First-principles data

- AlIn2GaAs2P2 (space group Cmm2): MS2 (remark: doubtful: it includes the strain energy of another functional's geometry) alloy formation enthalpy from the P-42m parent compounds AlIn2GaAs4 and AlIn2GaP4 6.466 meV/atom